Calculated properties

| Compound | Space group | Theory | Remark | Result |
|---|---|---|---|---|
| PtCoCaGe₂ | I-4m2 | r²SCAN | metallic, and in good metals electrons carry most of the heat | Pugh's ratio B/G 1.98; longitudinal sound velocity 4.50 km/s; shear sound velocity 2.48 km/s; vm 2.76 km/s; Debye temperature θD 315 K; theoretical minimum κL 0.78 W/(m K) |
| Ag₂LiBr₂Cl | Cmc2₁ | r2SCAN+rVV10 shifted to the HSE06 gap | - | E_onset (direct absorption, α = 1/μm) 3.47 eV; calculated absorption threshold measured from the band-gap energy 0.05 eV; E_onset (direct absorption, α = 10/μm) 4.97 eV; direct contribution to the absorption coefficient at 589 nm 0.00 per μm; η_max of an ideal 0.5 μm thick solar cell (direct transitions only) 1.3 % |
| La₂Ge₂Te | R-3m | r2SCAN+rVV10 | - | bandgap calculated with spin–orbit coupling (SOC) 0.00 eV |
| Al₉Rh₃La₂ | Cmcm | r²SCAN | - | ρ × λ (worst axis) 40.9 ×10⁻¹⁶ Ω m² |
| WTa₇ | R-3m | r²SCAN | - | N(EF) 1.12 per eV per atom |
| C₇H₁₄ClN₁₀O₆Sm | P-1 | r2SCAN+rVV10 | - | avg. Bader vol. (Sm) 15.2 Å^3; avg. Bader vol. (C) 6.2 Å^3; avg. Bader vol. (O) 15.1 Å^3; avg. Bader vol. (N) 13.1 Å^3; avg. Bader vol. (H) 4.1 Å^3; avg. Bader vol. (Cl) 31.0 Å^3 |
| FeZnBi₂O₆ | R3 | r2SCAN+U | - | Pugh's ratio B/G 2.52; longitudinal sound velocity 4.66 km/s; shear sound velocity 2.37 km/s; vm 2.66 km/s; Debye temperature θD 339 K; theoretical minimum κL 0.96 W/(m K) |
| Ti2VMn5B2 | P4/mbm | r²SCAN | - | Ti 3d projected DOS at the Fermi level (states/eV per Ti atom) 0.43; V 3d projected DOS at the Fermi level (states/eV per V atom) 0.28; Mn 3d projected DOS at the Fermi level (states/eV per Mn atom) 0.56; B 2p projected DOS at the Fermi level (states/eV per B atom) 0.076 |
| FeCo2Ir | P4/mmm | r²SCAN | - | perceptual lightness L* 79; CIELAB a* (+ red, − green) 5; CIELAB b* (+ yellow, − blue) -1; C*ab 5 |
| Be₂RbCsAs₂ | Cm | r2SCAN+rVV10 shifted to the HSE06 gap | - | long-wavelength index of refraction 2.41; optical dielectric constant 5.82; refractive index at a wavelength of 589 nm 2.69; Δn (long-wavelength limit) 0.452; Δn at 589 nm 0.719; E_onset (direct absorption, α = 1/μm) 2.70 eV |
| BaSr₂P₂O₈ | R-3m | r2SCAN shifted to the HSE06 gap | - | E_onset (direct absorption, α = 1/μm) 7.84 eV; calculated absorption threshold measured from the band-gap energy 0.47 eV; E_onset (direct absorption, α = 10/μm) 8.01 eV; direct contribution to the absorption coefficient at 589 nm 0.00 per μm; η_max of an ideal 0.5 μm thick solar cell (direct transitions only) 0.0 % |
| LaBSe3 | Pna21 | HSE06 | - | calculated bandgap energy 2.78 eV |